{"formula": "La2Co4SbAs3", "sg": "Amm2", "xc": "HSE06", "remark": "doubtful: the cell isn't fully relaxed", "formation energy from the elements [eV per atom]": -0.8}